DFT results

According to PBE0@PBE, Mg2ZnO3 (Immm, orthorhombic) (-2.4% biaxial strain in the (010) plane) has a theoretical energy gap of 5.74 eV.
At the GGA-PBE level, TaSbO5 (Pm, monoclinic) (remark: doubtful) shows a theoretical energy gap of 1.04 eV.
At the WC level, Ta2CN (P4/nmm) (+3% biaxial strain in the (100) plane) shows a theoretical energy gap of 0.00 eV.
According to HSE, GaAl4P5 (R3m) has a theoretical energy gap of 2.22 eV.
According to HSE06@PBE, trigonal K2GeF6 (-1% uniaxial strain along [0001]) has a theoretical energy gap of 8.47 eV.
At the GGA-PBE level, ordered PtS1.4Se0.6 (P3m1, trigonal) (P3m1 order with 10% unlike pairs) shows a theoretical energy gap of 0.00 eV.
According to GGA-PBEsol, Pb2HfRuO6 (Fm-3m, cubic) (+2.25% uniaxial strain along [110]) has a theoretical energy gap of 0.00 eV.
According to r²SCAN, WTiO4 (Cmmm, orthorhombic) (+3.38% shear strain between [100] and [010]) has a theoretical energy gap of 0.00 eV.